Simulation summary

Mg3Hf3Zr (space group P63/m), neutral Zr interstitial, 28-atom cell by r2SCAN → D(E) averaged from about 0.4 eV below to about 0.4 eV above E_F 0.720 states/eV per atom
Al6Co5 (space group C2/m), Ni(Co) (14-fold site), on 1 of 15 sublattice sites by r2SCAN → D(E) averaged from about 0.4 eV below to about 0.4 eV above E_F 0.405 states/eV per atom
SnLaMg (space group P4/nmm), neutral C(i), 24 atoms per supercell by optB88-vdW → D(E) averaged from about 0.4 eV below to about 0.4 eV above E_F 0.610 states/eV per atom
Zn2Au2Mg3 (space group Cmmm), neutral V(Au), 28 atoms per supercell by MS1 → D(E) averaged from about 0.4 eV below to about 0.4 eV above E_F 0.280 states/eV per atom